{"formula": "VWTi2Si4", "sg": "Pmm2", "xc": "DFT-PBEsol", "remark": "without LO-TO splitting", "top optical phonon [cm-1]": 435}